Simulation summary

Q: What does transition-state theory on HSE06-D3(BJ)//r2SCAN+rVV10 with a CCSD(T) cluster correction give for the etch step (*O)3Si(OCH3) + HF(g) + HF(g) → (*O)3SiF + CH3OH(g) + HF(g) (HF replacing OCH3, with a second HF as the proton's relay) on α-cristobalite SiO₂(101) with a surface OCH₃ density of 4.9 nm⁻² (lateral cell size: 1.63 nm²) (remark: r2SCAN+rVV10 missed its lab check on barriers)?
A: The log10 of the rate constant of crossing the barrier in s⁻¹ (from the adsorbed state, 25 °C) is -7.9, the log10 of the rate constant of crossing the barrier in s⁻¹ (from the adsorbed state, 250 °C) is 0.0 and the log10 of the rate constant of crossing the barrier in s⁻¹ (from the adsorbed state, 600 °C) is 4.1.